Calculated properties

the breaking of the silicon-silicon bond in Si(SiH3)F2-SiH3 (a molecular model of silicon) by the H2F3⁻ ion in water (microsolvated by 3 extra waters, 1 mol/L etchant, associative route) was studied in LC-ωPBE-D3(BJ)/SMD//B3LYP-D4 (remark: this method missed its lab check; the change with temperature is unreliable; rough, as its top isn't a saddle), where its log10 of the Eyring rate per bond in s⁻¹ (80 °C, 1 mol/L of etchant) equals -1.4.

Within ωB97M-V/C-PCM//B3LYP-D4, the aqueous cleavage of the Si-F bond of Si(OSiH3)3-F (a cluster model of fluorinated SiO2) by HO2⁻ (keeping its O-O bond) (microsolvated by 3 extra waters, 1 mol/L etchant, associative route) (remark: this method missed its lab check; the change with temperature is unreliable) is found to have a log10 of the Eyring rate per bond in s⁻¹ (80 °C, 1 mol/L of etchant) of 7.4.

Within ωB97M-V/C-PCM//B3LYP-D4, aqueous W-O scission with HCl as the etching species (WO2(OH)-OWO2OH cluster for WO3) (1 M pre-complexed etchant, +3 explicit H2O, new metal-ligand bond forms first) (remark: this method missed its lab check; the change with temperature is unreliable; rough, as its top isn't a saddle; the metal has fewer neighbors than in many solids, so may react far more easily than its film; the metal may hold too few waters; ωB97M-V's barriers on metals are below measured ones; forms with a further bridge, which can be much lower, were left out) is found to have a log10 of the Eyring rate per bond in s⁻¹ (80 °C, 1 mol/L of preassociated etchant) of 3.8.

Within PBE0-D3(BJ)/SMD//B3LYP-D4, the aqueous cleavage of the Si-N bond of Si(OH)F2-NHSiH3 (a cluster model of silicon nitride) by HF2⁻ (3 further explicit waters, etchant at 1 mol/L, associative path) (remark: this method missed its lab check; the change with temperature is unreliable; ωB97M-V's Si-N barriers are far below those from measured etch rates) is found to have a log10 of the Eyring rate per bond in s⁻¹ (80 °C, 1 mol/L of etchant) of 7.4.

Within PBE0-D3(BJ)/SMD//B3LYP-D4, aqueous-phase Ge–H bond breaking induced by HF2⁻ in the GeH(SiH3)2–H cluster representing SiGe (direct mechanism with no adduct intermediate, 3 additional explicit waters, etchant concentration 1 mol/L) (remark: this method missed its lab check; the change with temperature is unreliable; ωB97M-V's barriers for Ge and SiGe are far above those from measured etch rates) is found to have a log10 of the Eyring rate per bond in s⁻¹ (80 °C, 1 mol/L of etchant) of -8.7.

Ge–H bond oxidation in Ge(GeH3)F2-H (germanium cluster model) by aqueous peracetic acid (PAA) (etchant conc. 1 M, single-step oxidation, 3 added explicit H₂O) was studied in r2SCAN-D4/SMD//B3LYP-D4 (remark: this method missed its lab check; the change with temperature is unreliable; B3LYP-D4 and ωB97M-V disagree, so the saddle may be misplaced; ωB97M-V's barriers for Ge and SiGe are far above those from measured etch rates), where its log10 of the Eyring rate per bond in s⁻¹ (80 °C, 1 mol/L of etchant) equals 1.7.

Within ωB97M-V/C-PCM//B3LYP-D4, the silicon nitride wet-etch step in which aqueous F⁻ with NH4⁺ breaks the Si-N bond of the model cluster Si(NHSiH3)2(OH)-NHSiH3 (associative route in 1 M pre-associated etchant with 3 extra explicit solvent waters) (remark: this method missed its lab check; the change with temperature is unreliable; a lower path may exist; ωB97M-V's Si-N barriers are far below those from measured etch rates) is found to have a log10 of the Eyring rate per bond in s⁻¹ (80 °C, 1 mol/L of preassociated etchant) of -2.1.

Within r2SCAN-D4/SMD//B3LYP-D4, the aqueous cleavage of the Si-Si bond of Si(SiH3)F2-SiH3 (a cluster model of silicon) by F⁻ with NH4⁺ (3 further explicit waters, etchant at 1 mol/L, its parts already together, associative path) (remark: this method missed its lab check; the change with temperature is unreliable) is found to have a log10 of the Eyring rate per bond in s⁻¹ (80 °C, 1 mol/L of preassociated etchant) of 3.5.

the splitting of the silicon–hydrogen bond of Si(GeH3)(SiH3)(OH)–H (a cluster mimicking SiGe) by solvent water (3 additional explicit water molecules, pure water, direct pathway without an adduct) was studied in LC-ωPBE-D3(BJ)/SMD//B3LYP-D4 (remark: this method missed its lab check; the change with temperature is unreliable), where its log10 of the Eyring rate per bond in s⁻¹ (80 °C, in pure water) equals -4.3 and its log10 of the Eyring rate per bond in s⁻¹ (160 °C, in pure water) equals -2.7.

Within LC-ωPBE-D3(BJ)/SMD//B3LYP-D4, peracetic acid oxidation of the Si-H bond of Si(OH)2F-H in water (multistep oxidation in 1 M etchant with 3 extra explicit solvent waters) (remark: this method missed its lab check; the change with temperature is unreliable) is found to have a log10 of the Eyring rate per bond in s⁻¹ (80 °C, 1 mol/L of etchant) of -5.4.

the aqueous cleavage of the Si-O bond of SiF2-O in the ring SiF2O(SiH2O)4 (a cluster model of SiO2) by water (3 additional explicit water molecules, pure water, associative mechanism) was studied in PBE0-D3(BJ)/SMD//B3LYP-D4 (remark: this method missed its lab check; the change with temperature is unreliable), where its log10 of the Eyring rate per bond in s⁻¹ (80 °C, in pure water) equals 5.1 and its log10 of the Eyring rate per bond in s⁻¹ (160 °C, in pure water) equals 4.9.

the aqueous oxidation of the Ge-Si bond of GeH2(SiH3)-SiH3 (a cluster model of SiGe) by HOCl (3 further explicit waters, etchant at 1 mol/L, one-step oxidation) was studied in r2SCAN-D4/SMD//B3LYP-D4 (remark: this method missed its lab check; the change with temperature is unreliable; ωB97M-V's barriers for Ge and SiGe are far above those from measured etch rates), where its log10 of the Eyring rate per bond in s⁻¹ (80 °C, 1 mol/L of etchant) equals 1.5.

the aqueous cleavage of the Si-O bond of Si(OSi(OH)3)2F-OSi(OH)3 (a cluster model of SiO2) by water (helped by H3PO4) (3 further explicit waters, etchant at 1 mol/L, associative path) was studied in PBE0-D3(BJ)/SMD//B3LYP-D4 (remark: this method missed its lab check; the change with temperature is unreliable), where its log10 of the Eyring rate per bond in s⁻¹ (80 °C, 1 mol/L of etchant) equals 1.2 and its log10 of the Eyring rate per bond in s⁻¹ (160 °C, 1 mol/L of etchant) equals 0.9.

Within ωB97M-V/C-PCM//B3LYP-D4, the breaking of the silicon-silicon bond in SiH2(OH)-SiH2SiH3 (a molecular model of silicon) by the OH⁻ ion in water (microsolvated by 3 extra waters, 1 mol/L etchant, associative route) (remark: this method missed its lab check; the change with temperature is unreliable) is found to have a log10 of the Eyring rate per bond in s⁻¹ (80 °C, 1 mol/L of etchant) of 5.8.

the aqueous cleavage of the Ta-O bond of TaO(OH)2-OTaO(OH)2 (a cluster model of Ta2O5) by H2O2 (keeping its O-O bond) (3 further explicit waters, etchant at 1 mol/L, a path on which the metal first binds the new group) was studied in ωB97M-V/C-PCM//B3LYP-D4 (remark: this method missed its lab check; the change with temperature is unreliable; the metal has fewer neighbors than in many solids, so may react far more easily than its film; the metal may hold too few waters; ωB97M-V's barriers on metals are below measured ones; forms with a further bridge, which can be much lower, were left out), where its log10 of the Eyring rate per bond in s⁻¹ (80 °C, 1 mol/L of etchant) equals 2.8.

the aqueous cleavage of the In-O bond of In(OH)2(H2O)-OIn(OH)2(H2O) (a cluster model of In2O3) by HF with H3O⁺ (3 further explicit waters, etchant at 1 mol/L, its parts already together, a path on which the metal first binds the new group) was studied in ωB97M-V/C-PCM//B3LYP-D4 (remark: this method missed its lab check; the change with temperature is unreliable; the metal has fewer neighbors than in many solids, so may react far more easily than its film; the metal may hold too few waters; ωB97M-V's barriers on metals are below measured ones; forms with a further bridge, which can be much lower, were left out), where its log10 of the Eyring rate per bond in s⁻¹ (80 °C, 1 mol/L of preassociated etchant) equals 2.2.